Computed values

We ran LDA on a perovskite cell of 8 SrTiO$_{3}$ units with co-substitution of 1 Sr by Nd and 1 Ti by Al (single stress-free SQS cell, P1, axes a$_{pc}$ ≤ b$_{pc}$ ≤ c$_{pc}$) (remark: not checked against measurements; omits the quantum motion that keeps real SrTiO3 non-polar; includes local shifts around the defects) and found that its average polar shift of Ti in the a direction is 0.001 Å, its mean Ti polar displacement ⟨u$_{b}$⟩ is 0.014 Å and its mean polar displacement Δ_Ti along c is 0.014 Å.
When RP-phase Sr$_{4}$Ti$_{3}$O$_{10}$ co-doped with 2 K at the Sr site and 2 Ta at the Ti site per 2 f.u. (minimum-energy arrangement found, unstressed, space group C2, Ruddlesden-Popper parent axes a ≤ b) is calculated with LDA (remark: not checked against measurements; the Ruddlesden-Popper cell can't hold tilts that may lower it; includes local shifts around the defects), the average polar shift of Ti in the a direction is 0.000 Å, the mean Ti polar displacement ⟨u$_{b}$⟩ is 0.000 Å and the mean polar displacement Δ_Ti along c is 0.029 Å.
We ran r2SCAN+rVV10 on anatase-type TiO$_{2}$ with Ti-site co-doping by 1 Gd and 1 Ta per 16 formula units (space group P1, fully optimized lattice, most stable atomic arrangement found, axes referred to ideal anatase with a ≤ b) (remark: not checked against measurements; includes local shifts around the defects) and found that its average polar shift of Ti in the a direction is 0.013 Å, its mean Ti polar displacement ⟨u$_{b}$⟩ is 0.008 Å and its mean polar displacement Δ_Ti along c is 0.006 Å.
We ran PBEsol on a (100) TiO$_{2}$/SiO$_{2}$ SL (anatase) (2 and 1 cation planes in turn, stress-free, space group P1, the ideal anatase cell's axes) (remark: not checked against measurements) and found that its average polar shift of Ti in the a direction is 0.010 Å, its mean Ti polar displacement ⟨u$_{b}$⟩ is 0.018 Å, its mean polar displacement Δ_Ti along c is 0.005 Å and its ionic polarization calculated from formal charges is 14.7 μC/cm².
We ran PBEsol on a perovskite BaTiO$_{3}$/BaZrO$_{3}$ (111) superlattice (repeat unit of 3 then 1 cation planes, zero applied stress, P1 symmetry, axes a ≤ b ≤ c of the pseudocubic cell) (remark: not checked against measurements; functionals give different space groups) and found that its average polar shift of Ti in the a direction is 0.055 Å, its mean Ti polar displacement ⟨u$_{b}$⟩ is 0.064 Å and its mean polar displacement Δ_Ti along c is 0.090 Å.